{"compound": "Mg2Al3InS8", "space_group": "#166", "method": "PBE", "shear modulus (Hill average) [GPa]": 32.57, "Young's modulus (Hill average) [GPa]": 85.32, "highest zone-centre vibration of the computed cell [cm⁻¹]": 384.1, "energy of mixing from MgIn2S4 and MgAl2S4 in the Fd-3m structure [meV/atom]": 13.28}
{"compound": "TiGeSi2N4O2", "space_group": "#1", "method": "PBE", "shear modulus (Hill average) [GPa]": 58.31, "Young's modulus (Hill average) [GPa]": 147.0, "highest zone-centre vibration of the computed cell [cm⁻¹]": 953.2, "energy of mixing from GeSiN2O and TiSiN2O in the Cc structure [meV/atom]": 9.295, "Poisson's ratio (Hill average)": 0.261, "longitudinal speed of sound in a polycrystal [km/s]": 7.521}
{"compound": "CoPtNi2Si4", "space_group": "#11", "method": "MACE-MPA-0 (machine-learned potential)", "shear modulus (Hill average) [GPa]": 78.33, "Young's modulus (Hill average) [GPa]": 204.2, "Poisson's ratio (Hill average)": 0.303}
{"compound": "Ta2WMo", "space_group": "#12", "method": "MACE-MPA-0 (machine-learned potential)", "shear modulus (Hill average) [GPa]": 89.58, "Young's modulus (Hill average) [GPa]": 242.6, "Poisson's ratio (Hill average)": 0.354}
{"compound": "Zr3Ta4C7", "space_group": "#12", "method": "PET-OMat-S (machine-learned potential)", "shear modulus (Hill average) [GPa]": 184.3, "Young's modulus (Hill average) [GPa]": 449.4, "Poisson's ratio (Hill average)": 0.219}
{"compound": "Sn2Si3C5", "space_group": "P3m1", "method": "SevenNet-0 (machine-learned potential)", "shear modulus (Hill average) [GPa]": 95.66, "Young's modulus (Hill average) [GPa]": 244.2, "elastic constant C11 [GPa]": 326.0, "elastic constant C12 [GPa]": 131.9, "elastic constant C13 [GPa]": 94.43, "elastic constant C33 [GPa]": 343.3}
{"compound": "Au6Cu", "space_group": "#166", "method": "EAM (force field)", "shear modulus (Hill average) [GPa]": 25.61, "Young's modulus (Hill average) [GPa]": 73.31, "elastic constant C11 [GPa]": 210.4, "elastic constant C12 [GPa]": 157.7, "elastic constant C13 [GPa]": 148.3, "elastic constant C33 [GPa]": 285.2}
{"compound": "TaV2B6", "space_group": "#166", "method": "PET-MAD-S 1.6 (machine-learned potential)", "shear modulus (Hill average) [GPa]": 228.0, "Young's modulus (Hill average) [GPa]": 520.2, "highest zone-centre vibration of the computed cell [cm⁻¹]": 896.8, "energy of mixing from VB2 and TaB2 in the P6/mmm structure [meV/atom]": 7.308, "Poisson's ratio (Hill average)": 0.141, "longitudinal speed of sound in a polycrystal [km/s]": 8.364}
{"compound": "NaCl-type CsI", "method": "PBE+D4", "shear modulus (Hill average) [GPa]": 4.17, "Young's modulus (Hill average) [GPa]": 10.93, "elastic constant C11 [GPa]": 24.55, "elastic constant C12 [GPa]": 2.12, "elastic constant C44 [GPa]": 1.83, "Poisson's ratio (Hill average)": 0.310, "experiment": "CsI (CsCl type, Pm-3m): Poisson's ratio 0.258 (298 K, Hill average of measured single-crystal constants, ultrasonic pulse); CsI (Pm-3m): shear modulus 7.2 GPa; CsI (cubic, Pm-3m): Young's modulus 18 GPa (293 K, polycrystal average from single-crystal data)"}
{"compound": "Al5InGa2N6As2", "space_group": "Imm2", "method": "PET-OMat-S (machine-learned potential)", "shear modulus (Hill average) [GPa]": 59.61, "Young's modulus (Hill average) [GPa]": 153.1, "highest zone-centre vibration of the computed cell [cm⁻¹]": 622.1, "energy of mixing from In3GaN3As and Al3GaN3As in the Amm2 structure [meV/atom]": -27.70, "Poisson's ratio (Hill average)": 0.284, "Vickers hardness (empirical estimate) [GPa]": 9.001}
{"compound": "AlIn3N4", "space_group": "#215", "method": "r2SCAN", "shear modulus (Hill average) [GPa]": 68.66, "Young's modulus (Hill average) [GPa]": 179.6, "energy of mixing from InN and AlN in the F-43m structure [meV/atom]": 37.43, "Poisson's ratio (Hill average)": 0.308, "Vickers hardness (empirical estimate) [GPa]": 10.37, "longitudinal speed of sound in a polycrystal [km/s]": 6.277}
{"compound": "In4Sb3As", "space_group": "P-43m", "method": "PBEsol", "remark": "doubtful: the k-mesh, or the interpolation on it, may be too coarse", "shear modulus (Hill average) [GPa]": 13.29, "Young's modulus (Hill average) [GPa]": 36.32, "Poisson's ratio (Hill average)": 0.366, "Vickers hardness (empirical estimate) [GPa]": 2.007, "longitudinal speed of sound in a polycrystal [km/s]": 3.337, "transverse speed of sound in a polycrystal [km/s]": 1.534}
{"compound": "Ga5AlP5As", "space_group": "Pm", "method": "PET-MAD-S 1.6+D3(BJ) (machine-learned potential)", "shear modulus (Hill average) [GPa]": 47.94, "Young's modulus (Hill average) [GPa]": 119.6}
{"compound": "SnGeS2Se2", "space_group": "#12", "method": "LDA", "shear modulus (Hill average) [GPa]": 22.82, "Young's modulus (Hill average) [GPa]": 57.39, "Poisson's ratio (Hill average)": 0.258}
{"compound": "Sn4S5Te3", "space_group": "#160", "method": "MACE-MPA-0 (machine-learned potential)", "shear modulus (Hill average) [GPa]": 15.50, "Young's modulus (Hill average) [GPa]": 39.29, "elastic constant C11 [GPa]": 53.41, "elastic constant C12 [GPa]": 22.23, "elastic constant C13 [GPa]": 14.63, "elastic constant C33 [GPa]": 45.70}
{"compound": "Mg2CdO3", "space_group": "#11", "method": "SevenNet-l3i5+D3(BJ) (machine-learned potential)", "shear modulus (Hill average) [GPa]": 77.14, "Young's modulus (Hill average) [GPa]": 197.7, "Poisson's ratio (Hill average)": 0.281, "longitudinal speed of sound in a polycrystal [km/s]": 6.838, "transverse speed of sound in a polycrystal [km/s]": 3.773, "elastic Debye temperature [K]": 568.5}